Sc2CoNiO6 (P21/c) was studied in r2SCAN meta-GGA, where its ⟨d<sub>NN</sub>⟩ (Co site, 6-fold coordination) equals 1.909 angstrom.